Simulation summary

HSE06-D3(BJ)//r²SCAN+rVV10 run on a-HfO2 (6.7 OH/nm²), reaction HfCl4 → HfCl3* + Cl* at a full inhibitor layer of imidazole (bound by imidazole + OH* → C3H3N2* + H2O; 3.3 per nm²), cell footprint 1.19 nm² (remark: not checked against measurements; one patch of a glass that a learned potential made) finished: ΔE_rxn (separated reactants → adsorbed products) = -2.02 eV